DFT results

| Formula | Symmetry | Case | Method | Remark | Result |
|---|---|---|---|---|---|
| Mg4YAu5 | P4/mmm | - | r2SCAN+rVV10 | - | DOS within ~0.4 eV of EF 0.343 states/eV per atom |
| YB6 (yttrium hexaboride) | Pm-3m | - | MN12-L | - | DOS within ~0.4 eV of EF 0.123 states/eV per atom |
| ZrTi4NbN6 | P3m1 | neutral Nb-site vacancy, 48-atom cell | PBEsol | - | DOS within ~0.4 eV of EF 0.386 states/eV per atom |
| PtAu11Zn4 | R3m | - | HSEsol | doubtful | DOS within ~0.4 eV of EF 0.296 states/eV per atom |
| Sr2PdNiAs4 | Pm | - | LAK | - | DOS within ~0.4 eV of EF 0.368 states/eV per atom |
| Ta3V2CN4 | P-6m2 | Zr replacing Ta (site 1 of 2), 1 in 12 | r2SCAN+D3(BJ) | - | DOS within ~0.4 eV of EF 0.429 states/eV per atom |
| YPd5Ga | P4/mmm | Al replacing Ga, 1 in 4 | PBEsol | - | DOS within ~0.4 eV of EF 0.455 states/eV per atom |
| Co4PtNi3 | Pmma | - | HSE06 | - | DOS within ~0.4 eV of EF 0.340 states/eV per atom; degree of spin polarisation around EF -40.90 %; largest local spin magnetic moment μ_spin 2.230 Bohr magnetons |
| Sc2NiPtCu2Sn2 | P-4m2 | - | LDA | - | DOS within ~0.4 eV of EF 0.391 states/eV per atom |
| InNiO3 | Pnma | - | r²SCAN | - | DOS within ~0.4 eV of EF 0.150 states/eV per atom; degree of spin polarisation around EF 98.94 %; largest local spin magnetic moment μ_spin 0.969 Bohr magnetons |
| AlB2-type VB2 | P6/mmm | La substituting for V, 1 in 8 | optPBE-vdW | - | DOS within ~0.4 eV of EF 0.515 states/eV per atom |
| PdIn2 | C2/m | Sn substituting for In (11-fold site), 1 in 24 | PBEsol | - | DOS within ~0.4 eV of EF 0.371 states/eV per atom |
| La2Pd3AuP4 | P-4m2 | neutral P-on-Pd antisite defect (4-fold site), 40-atom cell | HISS | - | DOS within ~0.4 eV of EF 0.270 states/eV per atom |
| Ni2In2Bi | P3m1 | - | r²SCAN | - | DOS within ~0.4 eV of EF 0.487 states/eV per atom |
| Mn4GeS8 | R-3m | neutral interstitial N, 26-atom cell | BEEF-vdW | - | DOS within ~0.4 eV of EF 0.560 states/eV per atom; degree of spin polarisation around EF -19.29 %; M_tot per cell 25.5 Bohr magnetons; largest local spin magnetic moment μ_spin 3.717 Bohr magnetons |
| TiRh3 | Pm-3m | - | MS-B86bl | - | DOS within ~0.4 eV of EF 0.844 states/eV per atom |